Calculated properties

| formula | system | functional | distance from the Ru atom to its nearest neighbour, O (charge +1) [Å] | displacement of the Ru atom from the lattice site (charge +1) [Å] | distance from the Ru atom to its nearest neighbour, O (charge 0) [Å] | displacement of the Ru atom from the lattice site (charge 0) [Å] | distance from the Ru atom to its nearest neighbour, O (charge -1) [Å] | displacement of the Ru atom from the lattice site (charge -1) [Å] |
|---|---|---|---|---|---|---|---|---|
| rhombohedral perovskite LaAlO3 | Ru on the La site | DFT-r2SCAN | 1.95 | 0.92 | 1.98 | 0.91 | 2.02 | 0.95 |